compound  space group  system  functional  remark  isotropic ¹¹⁹Sn hyperfine coupling a [MHz]  axial ¹¹⁹Sn hyperfine coupling b (A∥ = a + 2b) [MHz]
rutile SnO2  P42/mnm, No. 136  Zn substitutional on Sn next to an Al substitutional on Sn, charge -2, spin 1/2, about Cs symmetry, nucleus: Sn with 6 O at 2.02 to 2.09 Å, 4.8 Å from the atom with the most spin  DFT-HSE06  the isotropic part lacks core polarization  16.2  0.42